harmonic transition-state theory on rev-vdW-DF2 predicts that the reaction Ir(EtCp)(chd)* → Ir(cyclo[C(CHCH3)CHCHCHCH])(chd)* + H* on Ir(111) precovered with 3.7 NH per nm² (1.61 nm² cell, chd: 1,3-cyclohexadiene) (remark: this method missed its lab check on clean surfaces' barriers; the layer has a lower arrangement that the search missed; the search may have missed a lower arrangement of the layer; any barrier to entering the layer is left out; may be too fast, as any rise to the separated fragments isn't counted) has a log10 of the probability of reaction per impinging gas molecule at 300 °C, provided the layer does not block it of -6.4.
harmonic transition-state theory on RPBE//rev-vdW-DF2 predicts that the reaction Rh(EtCp)(cod)* → Rh(EtCp)* + cod* on Rh(111) precovered with 5.7 CO per nm² (1.57 nm² cell, cod: 1,5-cyclooctadiene) (remark: the barrier may be too high, as the path starts above the reactants' lowest state; any barrier to entering the layer is left out; DFT didn't follow the whole path; may be too fast, as any rise to the separated fragments isn't counted) has a log10 of the probability of reaction per impinging gas molecule at 300 °C, provided the layer does not block it of -26.3.
harmonic transition-state theory on optB88-vdW//rev-vdW-DF2 gives the CH3CH(CH3)OH* → CH3CH(CH3)O* + H* step on the (0001) facet of Ru precovered with 1.3 DMBD per nm² (1.59 nm² cell, dmbd: 2,3-dimethylbutadiene) (remark: the same calculation in rev-vdW-DF2 missed its lab check on clean surfaces' barriers; any barrier to entering the layer is left out; may be too fast, as any rise to the separated fragments isn't counted) a log10 of the probability of reaction per impinging gas molecule at 300 °C, provided the layer does not block it of 0.0.
harmonic transition-state theory on rev-vdW-DF2 predicts that the formation of Mo(CO)3* and C6H6* from Mo(C6H6)(CO)3* on molybdenum (110) precovered with NH at an areal density of 9.1 × 10¹⁴ cm⁻² (slab area 1.75 × 10⁻¹⁴ cm² per cell) (remark: this method missed its lab check on clean surfaces' barriers; counts from the reactant's rearranged layer; the top may be too high, as its layer is in a higher form than the reactant's; only an estimate, as no saddle converged; may be too fast, as any rise to the separated fragments isn't counted) has a log10 of the probability of reaction per impinging gas molecule at 300 °C, provided the layer does not block it of 0.0.
harmonic transition-state theory on rev-vdW-DF2 gives the reaction Mo(N(CH3)2)4* → Mo(CH3NCH2)(N(CH3)2)3* + H* on Si-terminated tetragonal MoSi2(112) precovered with 4.8 I per nm² (slab area 1.65 × 10⁻¹⁴ cm² per cell) (remark: this method missed its lab check on clean surfaces' barriers; the layer rearranges into a higher form than its reference, and a lower one may exist; any barrier to entering the layer is left out; may be too fast, as any rise to the separated fragments isn't counted) a log10 of the probability of reaction per impinging gas molecule at 300 °C, provided the layer does not block it of -2.9.
harmonic transition-state theory on rev-vdW-DF2 predicts that the dissociation of WOF4* into WF4* and O* on the Si-terminated (112) surface of tetragonal WSi2 precovered with 14.5 Si/nm² (slab area 1.24 × 10⁻¹⁴ cm² per cell) (remark: this method missed its lab check on clean surfaces' barriers; the search may have missed a lower arrangement of the layer; only an estimate, as no saddle converged; may be too fast, as any rise to the separated fragments isn't counted) has a log10 γ at 300 °C, γ = reaction probability per gas-surface collision of -2.8.
harmonic transition-state theory on optB88-vdW//rev-vdW-DF2 predicts that the reaction Si2Cl6* → 2 SiCl3* on Si-terminated C54-TiSi2(111) precovered with 3.7 CH3CH(CH3)O per nm² (slab area 1.36 × 10⁻¹⁴ cm² per cell) (remark: the same calculation in rev-vdW-DF2 missed its lab check on clean surfaces' barriers; the barrier may be too high, as the path starts above the reactants' lowest state; the surface itself rearranges; the layer rearranges into a higher form than its reference, and a lower one may exist; only an estimate, as no saddle converged; may be too fast, as any rise to the separated fragments isn't counted) has a log10 of the probability of reaction per impinging gas molecule at 300 °C, provided the layer does not block it of -13.2.
harmonic transition-state theory on rev-vdW-DF2 gives the reaction Co(CO)3(NO)* → Co(CO)2(NO)* + CO* on Co/Si-terminated CoSi(100) precovered with 3.4 CO per nm² (1.17 nm² cell) (remark: this method missed its lab check on clean surfaces' barriers; no saddle, as the path falls straight to the products; may be too fast, as any rise to the separated fragments isn't counted; further bonds break past the saddle) a log10 of the probability of reaction per impinging gas molecule at 300 °C, provided the layer does not block it of 0.0.